| Formula | Space group | Case | Functional | ³⁵Cl quadrupole coupling constant [MHz] | Voronoi spin population of the atom [electrons] |
|---|---|---|---|---|---|
| wurtzite AlN | P6_3mc | chlorine incorporated on the nitrogen sublattice, charge +1, spin 1/2, about Cs symmetry, nucleus: Cl with 4 Al at 2.28 to 2.46 Å, part of the defect, 2.46 Å from the atom with the most spin | PBEsol on HSE06 geometries | 4.76 | 0.002 |
| 4H-SiC | - | chlorine incorporated on the carbon sublattice, 4H polytype, charge +2, spin 1/2, on the hexagonal site of C, about Cs symmetry, nucleus: Cl with 4 Si at 2.26 to 2.50 Å, part of the defect, 2.5 Å from the atom with the most spin | r2SCAN on HSE06 geometries | 13.1 | 0.019 |